- scandium-containing Σ = 13 (431)[-111] symmetrical tilt boundary in body-centred cubic Mo, 0.99 solute atoms per nm²: PBEsol (remark: the same calculation in r2SCAN missed its lab check) minimum segregation energy over all sites, relative to the most stable bulk Mo site (negative if bound) -0.66 eV